| formula | case | functional | remark | mean electrostatic potential at layer 5's atoms minus layer 4's (from the bottom) [mV] | electron transfer upward from layer 4 to layer 5 [×10¹² cm⁻²] |
|---|---|---|---|---|---|
| 5-layer stack of MoS2 in AbA BcB CbC BcB CbC stacking | atomic planes listed from the bottom, A/B/C for anions and a/b/c for cations | r2SCAN+rVV10 | not checked against measurements | -7.5 | 0.07 |
| 5-layer MoSe2 with AbA BcB CaC AbA BcB stacking | atomic planes listed from the bottom, A/B/C for anions and a/b/c for cations | r2SCAN+rVV10 | not checked against measurements | -55.7 | 1.57 |
| 5-ML WS2 with AbA/BaB/AcA/BaB/AbA interlayer registry | atomic planes listed from the bottom, A/B/C for anions and a/b/c for cations | r2SCAN+rVV10 | not checked against measurements | -7.2 | 0.10 |
| 5-layer stack of WSe2 in AbA BcB CbC BaB AcA stacking | atomic planes listed from the bottom, A/B/C for anions and a/b/c for cations | r2SCAN+rVV10 | not checked against measurements | -54.5 | 1.49 |